First-principles data

When As_N–v_Ga in hexagonal gallium(III) nitride (charge -2, spin 1/2, about Cs symmetry, nucleus: Ga with 3 N at 1.95 to 1.97 Å and 1 As at 2.36 Å, 2.36 Å from the atom with the most spin, mean of 2 alike) is calculated with r2SCAN on HSE06 geometries, the quadrupole coupling eQVzz/h of ⁶⁹Ga is 12.6 MHz and the net spin on the atom (in its Voronoi cell) is 0.046 electrons.